Computed values

[HSE06 on r2SCAN geometries] amorphous 10:1:1 indium-gallium-zinc oxide, O atom (bonded to 3 In and 1 Ga; 2.93 Å from the defect) at an O vacancy (charge 0; the missing O was bonded to 2 In and 1 Ga; nearest metals Ga at 1.8 Å, In at 2.1 Å, In at 2.6 Å, In at 3.1 Å and In at 3.2 Å) (remark: such values missed their lab check; a learned potential made the glass; it may ionize in a larger cell): C_Q(¹⁷O) = -2.97 MHz
[r²SCAN] amorphous InGaZnO4 generated with a cooling rate of 270 K/ps, O atom (bonded to 3 Ga; 3.95 Å from the defect) at interstitial H (charge -1; as H on metal; nearest metals Ga at 1.6 Å, Zn at 3.0 Å, In at 3.0 Å, Zn at 3.1 Å and Ga at 3.2 Å) (remark: such values missed their lab check; a learned potential made the glass; usually not the lowest form at this charge; includes a lasting rearrangement of the glass): C_Q(¹⁷O) = -4.30 MHz, electric field gradient asymmetry parameter = 0.82
[r²SCAN] amorphous Ga2O3, O atom (bonded to 3 Ga; 2.53 Å from the defect) at an O vacancy holding one H (charge +1; as H on metal; the missing O was bonded to 3 Ga; nearest metals Ga at 1.8 Å, Ga at 1.9 Å, Ga at 2.4 Å, Ga at 3.3 Å and Ga at 3.6 Å) (remark: such values missed their lab check; a learned potential made the glass): C_Q(¹⁷O) = 6.50 MHz, electric field gradient asymmetry parameter = 0.28
[HSE06 on r2SCAN geometries] amorphous In-Ga oxide (In:Ga = 1:5), O atom (neighbours Ga at 1.86 Å (which has 5 O), Ga at 1.91 Å (3 O), Ga at 1.95 Å (5 O); 2.29 Å from the defect) at an O vacancy holding one H (charge -1; as H on metal; the missing O was bonded to 3 Ga; nearest metals Ga at 1.9 Å, Ga at 2.0 Å, Ga at 2.6 Å, Ga at 3.2 Å and Ga at 3.4 Å) (remark: such values missed their lab check; a learned potential made the glass; metals trap two of the electrons, and in HSE06 such forms are almost never as stable as charge +1): C_Q(¹⁷O) = 3.57 MHz, electric field gradient asymmetry parameter = 0.39
[LAK on r2SCAN geometries] amorphous 3:1:2 indium-gallium-zinc oxide, O atom (bonded to 2 In, 1 Ga and 1 Zn; 2.92 Å from the defect) at an O vacancy holding two H (charge +2; as one H on metal and a hydroxyl; the missing O was bonded to 2 In, 1 Ga and 1 Zn; nearest metals In at 2.0 Å, In at 2.2 Å, Ga at 2.2 Å, Zn at 2.9 Å and Ga at 3.4 Å) (remark: such values missed their lab check; a learned potential made the glass): C_Q(¹⁷O) = 3.31 MHz
[r²SCAN] amorphous 2:1:1 indium-gallium-zinc oxide, O atom (bonded to 2 In, 1 Ga and 1 Zn at 1.88 to 2.42 Å), quenched structure 6, no defects (remark: such values missed their lab check; a learned potential made the glass): C_Q(¹⁷O) = -1.45 MHz, electric field gradient asymmetry parameter = 0.60
[HSE06 on r2SCAN geometries] amorphous 1:1:2 indium-gallium-zinc oxide, O atom (bonded to 2 In and 1 Ga; 2.83 Å from the defect) at interstitial H (charge -1; as H on metal; nearest metals Ga at 1.6 Å, Zn at 2.1 Å, Ga at 2.6 Å, Zn at 2.7 Å and Ga at 3.1 Å) (remark: such values missed their lab check; a learned potential made the glass; usually not the lowest form at this charge): C_Q(¹⁷O) = 5.59 MHz
[HSE06 on r2SCAN geometries] amorphous 5:1:6 indium-gallium-zinc oxide, O atom (bonded to 2 In and 2 Zn; 3.64 Å from the defect) at interstitial H (charge +1; as a hydroxyl; nearest metals Zn at 2.4 Å, Zn at 2.5 Å, In at 2.5 Å, Zn at 2.5 Å and Ga at 2.6 Å) (remark: such values missed their lab check; a learned potential made the glass): C_Q(¹⁷O) = 2.87 MHz